DFT results

formula  case  method  remark  log10 relative uptake rate of W(110) with respect to the H-terminated surface of Si$_{3}$N$_{4}$ at 150 °C  log10 relative uptake rate of W(110) with respect to the H-terminated surface of Si$_{3}$N$_{4}$ at 250 °C  log10 relative uptake rate of W(110) with respect to the H-terminated surface of Si$_{3}$N$_{4}$ at 350 °C
bare W(110) versus β-Si3N4(0001) with 6.0 Si-H and 6.0 NH per nm²  initial uptake of tetrakis(dimethylamido)hafnium with no inhibitor, precursor pressure at the surface 10 Pa  transition-state theory on rev-vdW-DF2//r²SCAN+rVV10 (no better than guessing on published processes)  this method missed its lab check on sticking probabilities; first steps on ideal surfaces, not a film's selectivity; this approach missed its lab check on selectivity; uptake on W(110) may be too high  17.2  16.0  15.2